First-principles data

DFT-r2SCAN gives La4ZnGa3(101) in I4/mmm (Zn termination above La and, on the other side, La termination above Ga, La, Ga, La and Ga) a mean surface energy of 0.97 J/m² and a mean tensile surface stress averaged over directions of 1.1 N/m.
r2SCAN+rVV10 gives C16H12CdCl2N4O2(001) in C2/c (H termination above H and H) a tensile surface stress averaged over directions of 0.0 N/m.
DFT-r2SCAN predicts that the (110) surface of TbMgSn in I4/mmm (ending in TbSn over Mg) has a work function of 4.1 eV.
r2SCAN with HSE06 band edges gives a Zr_La center in La3CuGeS7 in P63 (remark: further charges may be stable) an emission width at 300 K (hole capture at charge 0) of 0.33 eV.
r2SCAN with HSE06 band edges predicts that a H_i center in Li2B6O9F2 in Cc has a transition level above valence band (+1/-1) of 4.38 eV and a transition level below conduction band (+1/-1) of 3.73 eV.
DFT-r2SCAN gives Cl hopping between interstitial positions in zinc-blende gallium arsenide in F-43m (+1 charge state) a migration barrier (in all three dimensions) of 1.20 eV.
DFT-HSE06 predicts that a Cr_Hf center in ordered Hf0.75Ti0.25O2 in P-1 (site 2i at 0.22 0.79 0.77) has an emission width at 300 K (electron capture at charge 0) of 0.76 eV.
r2SCAN with HSE06 band edges gives a H_i center in FeSbSe in P21/c a transition level above valence band (+1/0) of 0.90 eV and a transition level below conduction band (+1/0) of 0.27 eV.
r2SCAN+rVV10 with HSE06 band edges gives an As_i center in SrMg2As2 in P-3m1 (remark: further charges may be stable) a unpaired electrons (charge +3) of 0.00, a unpaired electrons (charge +2) of 1, a unpaired electrons (charge +1) of 0.00, a unpaired electrons (charge 0) of 1 and a unpaired electrons (charge -1) of 0.00.
r2SCAN with HSE06 band edges predicts that MgTa2O6 in P42/mnm (remark: only lower bounds) has a p type limit above valence band of 1.76 eV and a n type limit below conduction band of 0.18 eV.
DFT-r2SCAN predicts that a dilute Mn solute in Ti3AlC4 in Pm-3m (remark: it replaces Al) has a heat of solution at saturation of -1.21 eV, a change of volume of -2.1 Å³ per solute atom and a solute moment of 2.5 μB.
DFT-r2SCAN gives InSiO3(0001) in P-31m (In termination above 3 O) a work function of 4.8 eV.